BaSrMg10Ni4 (C2/m) was studied in PET-OMat-S (machine-learned potential), where its formation energy equals -0.09 eV/atom.